PBE predicts that As1 B1 In1 Sb1 (R3m, No. 160) (at 3 GPa) has a volume per atom of 20.9 A^3/atom.
PBEsol gives ordered Hf0.75Zr0.25O2 (Amm2, No. 38) a volume per atom of 10.9 A^3/atom.